Calculated properties

Co (space group Fm-3m), Ti-O pair (Ti on Co's site and interstitial O), 108-site supercell, 1.83 Å apart, sharing 3 host neighbours, O beside 3 Co by r²SCAN -> μ(Ti) 0.54 Bohr magnetons, μ(O) 0.06 Bohr magnetons